Calculated properties

Within DFT (r2SCAN), Ni12AlP3 (space group P4/mmm) is found to have a cell volume per atom of 10 A^3/atom.
Si2SO3 (space group C2) (C2 order with 38% unlike pairs) was studied in hybrid DFT (HSE06), where its relative energy taking the C2 atomic ordering with 54% unlike-species pairs as zero equals -19.44 meV/atom.